monoclinic Al5Hg2In3Sb8Te2 (space group Pm, monoclinic) by SCAN (remark: doubtful: it includes the strain energy of another functional's geometry) → energy of mixing from HgIn4Sb4Te and HgAl4Sb4Te in the R3m structure 5.487 meV/atom